compound; system; method; remark; result
conversion of the ring substituent C(C)(CH2) to C(C)(CH) in adsorbed cyclo[C(C(C)(CH2))CHCHCCHCH] by O*, with formation of OH*, on Ru(10-11); -; optB88-vdW//rev-vdW-DF2; not checked against measurements; ΔE of reaction with adsorbates at infinite separation 0.62 eV
MoOBr4(ads) → MoBr4(ads) + O(ads) on Si-terminated Mo3Si(110); -; r2SCAN+rVV10//rev-vdW-DF2; this method puts whole depositions too far uphill; ΔE of reaction with adsorbates at infinite separation -0.19 eV
fourth transition state in the aqueous cleavage of the Sn-O bond of Sn(OH)3-OSn(OH)3 (a cluster model of SnO2) by HF2⁻; "1 further explicit water, etchant at 1 mol/L, a path on which the metal first binds the new group; at this point: Sn-O breaks"; B3LYP-D4/C-PCM; -; "d(Sn–O) for the bond to the leaving group 3.257 Å; magnitude of the unstable-mode frequency 60 cm-1"
o-ZrO2 (Pca2₁, polar); (111) film, -1% biaxial strain, homogeneous switching via the tetragonal phase; PBEsol; not checked against measurements; "ferroelectric switching barrier 40.4 meV per formula unit; P_s along c (ΔP/2) 56.7 μC cm⁻²"
SiH2(NEt2)2 adsorbed on Mo(110), with half a layer of O in threefold hollows (2×1); molecular adsorbate, areal density 0.55 nm⁻²; rev-vdW-DF2; at best metastable, as a reacted form is lower in r2SCAN+rVV10; shortest H-Mo bond length between adsorbate and surface 1.95 Å
In-Ga-Zn oxide (amorphous, 4:1:1 metal atomic ratio); "O atom (bonded to 3 In and 1 Zn; 3.28 Å from the defect) at an O vacancy holding one H (charge +1; as H on metal; the missing O was bonded to 2 In, 1 Ga and 1 Zn; nearest metals In at 2.1 Å, Ga at 2.1 Å, In at 2.2 Å, Zn at 2.4 Å and Zn at 3.4 Å)"; HSE06 on r2SCAN geometries; "such values missed their lab check; a learned potential made the glass"; ¹⁷O C_Q 2.18 MHz
OH-covered Cu2O(100) (5.6 bridging OH per nm²), a model for native Cu oxide; "reaction Ru(tmm)(CO)3 → Ru(tmm)(CO)2* + CO (Ru(tmm)(CO)3 = tricarbonyl(trimethylenemethane)ruthenium) at a full inhibitor layer of aniline (bound by aniline + OH* → C6H6N* + H2O; 4.2 per nm²), 1.43 nm² supercell, gas pressure 10 Pa"; transition-state theory on rev-vdW-DF2//r2SCAN+rVV10; "not checked against measurements; from a constrained structure, not a true saddle; with estimated vibrations"; decadic logarithm of the rate coefficient in s⁻¹ for reaction out of the adsorbed state at 250 °C -29.4
clean Rh(111) surface; "Cl atom (in Cl3Si; bonded to Si, and to Rh of the surface; one of 2 alike) of reacted SiCl4 (split into Cl3Si (on Rh) and Cl (on Rh)), coverage = 1.01/nm2"; PBEsol ΔSCF on r2SCAN+rVV10 geometries; "not checked against measurements; other products may be lower"; ΔE_B(Cl 2p3/2) relative to Si-bonded Cl in SiCl4 gas with the surface's pre-adsorption work function added -2.34 eV
isolated slab with 8 metal-atom layers built from bulk ferroelectric Pca21 Hf0.5Zr0.5O2 in the (101) orientation; polar axis c, Hf and Zr in alternate planes, at -1.5% biaxial strain, with 1 × (OH⁻ added on the positive face and H⁺ added on the negative face) per 36 Å² cell; r2SCAN+rVV10; not checked against measurements; "mean nearest-neighbor cation–anion distance in cation layer 1 from the polarization's positive face 2.068 Å; mean nearest-neighbor cation–anion distance in cation layer 2 from the polarization's positive face 2.162 Å; mean nearest-neighbor cation–anion distance in cation layer 3 from the polarization's positive face 2.142 Å; mean nearest-neighbor cation–anion distance in cation layer 4 from the polarization's positive face 2.131 Å; mean nearest-neighbor cation–anion distance in cation layer 5 from the polarization's positive face 2.130 Å; mean nearest-neighbor cation–anion distance in cation layer 6 from the polarization's positive face 2.129 Å"
rocksalt-TiN(001)/fcc-Ir(111) interface; stack given from the bottom upwards, 11:16 matched surface cells, coherency strain up to 1.8%, azimuthal misorientation 4° between successive crystals' close-packed rows; LAK + Landauer transport; "the same calculation in r2SCAN missed its lab check on sharp joins of pure metals; an idealized interface; a lower structure may exist"; "areal resistance 3.43 fΩ m²; average reflection probability for electrons incident from the lower TiN 78.6 %; average probability that an electron coming from the upper Ir is reflected 87.2 %; ballistic Landauer conductance per unit area 0.2418 ×10¹⁵ S/m²"
the reaction Si3H8* → SiH3SiH2* + SiH3* on Si-terminated tetragonal MoSi2(112) precovered with 16.9 Si per nm²; 1.24 nm² cell; r2SCAN+rVV10//rev-vdW-DF2; "the same calculation in rev-vdW-DF2 missed its lab check on clean surfaces' barriers; the layer has a lower arrangement that the search missed; the surface itself rearranges; counts from the reactant's rearranged layer"; "E_a,app (from the gas-phase reactant) 0.08 eV; transition-state destabilisation relative to the clean surface, both energies referenced to the gas (positive = less stable) 0.11 eV"
(2×1)-reconstructed Si(100) surface with each dimer atom capped by one H; "O atom (in CO2; bonded to C) of reacted CO2 (inserted into a surface Si-Si bond), coverage = 0.85/nm2"; HSE06 ΔSCF on r2SCAN+rVV10 geometries; "not checked against measurements; other products may be lower; less sure, as electrons probably drifted into a level that the hole pulls down"; ΔBE(O 1s) vs. O bonded to C in CO2(g) -5.76 eV
In-Ga-Zn oxide (amorphous, 1:3:2 metal atomic ratio); O atom (bonded to 2 Ga and 1 Zn at 1.84 to 2.05 Å), defect-free, melt-quenched sample 4; r2SCAN; "such values missed their lab check; a learned potential made the glass"; "¹⁷O C_Q 6.44 MHz; quadrupole asymmetry parameter η 0.23"
gas-phase dissociative electron attachment e⁻ + Ti(C5Me5)(OMe) → Ti(C5Me5)⁻ + OCH3; -; PBE0-D3(BJ)//ωB97X-D3(BJ); "not checked against measurements; a ground state's spin is unsure"; thermodynamic energy threshold E_thr at 0 K 4.48 eV
reaction of the F⁻ anion with Si(OH)F2–OSiH3 (model compound for SiO2) that cleaves the Si–O linkage in water; 3 extra explicit H2O, [etchant] = 1 M, associative pathway; LC-ωPBE-D3(BJ)/SMD//B3LYP-D4; this method missed its lab check; "free energy of the Si–O bond-breaking transition state TS4 relative to the isolated reactants at 25 °C 43.9 kJ mol⁻¹; relative free energy of the product complex (PC) at 25 °C, with the sum of the isolated reactants set to zero -0.2 kJ mol⁻¹"
InP (F-43m) with Mg on 3.12% of the In sites (6.1×10²⁰ cm⁻³); periodic array of neutral dopants, at the undoped r2SCAN+rVV10 lattice, no spin-orbit coupling; HSE06 on r2SCAN geometries; this method missed its lab check; "calculated shift in band-gap energy when the undoped host is given as many holes, balanced by a uniform negative background charge -0.007 eV; optical bandgap increase of the undoped host with as many holes in a homogeneous neutralizing background 0.332 eV; optical mass m_opt with the acceptors replaced by host atoms and jellium at the same hole count 0.495 m0; bare plasma energy of the undoped host with the same number of holes in jellium 1.31 eV"